Computed values

| compound | symmetry | method | mean electron effective mass [m_e] |
|---|---|---|---|
| monoclinic NaCuH2S2 | #5 | DFT-PBE | 0.56 |